crystal & symmetry & functional & remark & result \\
\hline
Mg2Ag & I4/mmm & SevenNet-0 (machine-learned potential) & - & second-order elastic constant C44 26.83 GPa; Poisson's ratio (Voigt–Reuss–Hill average) 0.366; longitudinal acoustic velocity (polycrystalline average) 4.078 km s⁻¹; polycrystalline shear wave velocity 1.877 km s⁻¹; elastic Debye temperature θ_D 232.5 K \\
CoCuSb2Ti2 & R3m, No. 160 & MACE-MPA-0 (machine-learned potential) & - & second-order elastic constant C44 54.59 GPa \\
Mg2N4SiSn & I-4, No. 82 & PET-MAD-S 1.6 (machine-learned potential) & - & second-order elastic constant C44 135.6 GPa \\
MoN2Ti & P-3m1, No. 164 & MACE-MPA-0 (machine-learned potential) & - & second-order elastic constant C44 136.7 GPa; Poisson's ratio (Voigt–Reuss–Hill average) 0.302; longitudinal acoustic velocity (polycrystalline average) 8.977 km s⁻¹; polycrystalline shear wave velocity 4.784 km s⁻¹; elastic Debye temperature θ_D 740.8 K \\
Co3Fe3Ge2LiSi2 & R3m, No. 160 & PET-OMat-S (machine-learned potential) & - & second-order elastic constant C44 57.30 GPa; maximum zone-centre phonon frequency ω_max of the modelled cell 512.5 cm-1; mixing enthalpy with respect to R3m LiCo3Fe3Ge4 and R3m LiCo3Fe3Si4 8.257 meV atom⁻¹; Poisson's ratio (Voigt–Reuss–Hill average) 0.294; longitudinal acoustic velocity (polycrystalline average) 6.112 km s⁻¹; polycrystalline shear wave velocity 3.304 km s⁻¹ \\
Cd2Zn5STe6 & R3m & PET-OMat-S (machine-learned potential) & - & second-order elastic constant C44 15.87 GPa \\
LiNaO6Ta2 & R3, No. 146 & MACE-MPA-0+D3(BJ) (machine-learned potential) & - & second-order elastic constant C44 78.30 GPa; maximum zone-centre phonon frequency ω_max of the modelled cell 931.9 cm-1; Poisson's ratio (Voigt–Reuss–Hill average) 0.238; longitudinal acoustic velocity (polycrystalline average) 5.688 km s⁻¹; polycrystalline shear wave velocity 3.336 km s⁻¹; elastic Debye temperature θ_D 489.2 K \\
ordered AlAs0.5Sb0.5 & P3m1, No. 156 & GGA-PBEsol & - & second-order elastic constant C44 25.73 GPa \\
Cs5Sr2Sb3 & I4/mmm & SevenNet-l3i5 (machine-learned potential) & - & second-order elastic constant C44 5.13 GPa; Poisson's ratio (Voigt–Reuss–Hill average) 0.296; longitudinal acoustic velocity (polycrystalline average) 2.198 km s⁻¹; polycrystalline shear wave velocity 1.182 km s⁻¹; elastic Debye temperature θ_D 106.3 K \\
Sn2Ge3Si3 & P3m1 & GGA-PBEsol & doubtful & second-order elastic constant C44 32.49 GPa; Poisson's ratio (Voigt–Reuss–Hill average) 0.273; estimated Vickers hardness (empirical correlation) 5.281 GPa \\
Pb2TiSnO6 & I4mm & MACE-MPA-0 (machine-learned potential) & - & second-order elastic constant C44 1.30 GPa; Poisson's ratio (Voigt–Reuss–Hill average) 0.393 \\
ordered In0.8Ga0.2Sb & R3m, No. 160 & PET-OMAD-S (machine-learned potential) & - & second-order elastic constant C44 18.69 GPa \\
As2Ga3InSb2 & R3m, No. 160 & PET-OMat-S (machine-learned potential) & - & second-order elastic constant C44 25.12 GPa; Poisson's ratio (Voigt–Reuss–Hill average) 0.256; estimated Vickers hardness (empirical correlation) 4.240 GPa \\
Ag3AsCa3P2 & P-62m, No. 189 & GGA-PBEsol & - & second-order elastic constant C44 50.16 GPa; maximum zone-centre phonon frequency ω_max of the modelled cell 270.6 cm-1; mixing enthalpy with respect to P-62m CaAgP and P-62m CaAgAs -0.772 meV atom⁻¹; Poisson's ratio (Voigt–Reuss–Hill average) 0.247; longitudinal acoustic velocity (polycrystalline average) 5.008 km s⁻¹; polycrystalline shear wave velocity 2.903 km s⁻¹ \\
Ba2ZrTiO6 & P4/mmm & r²SCAN & - & second-order elastic constant C44 107.1 GPa; Poisson's ratio (Voigt–Reuss–Hill average) 0.239; longitudinal acoustic velocity (polycrystalline average) 7.205 km s⁻¹; polycrystalline shear wave velocity 4.221 km s⁻¹; elastic Debye temperature θ_D 580.7 K \\
Zn2GaAl3O8 & R-3m & SevenNet-0 (machine-learned potential) & - & second-order elastic constant C44 70.29 GPa \\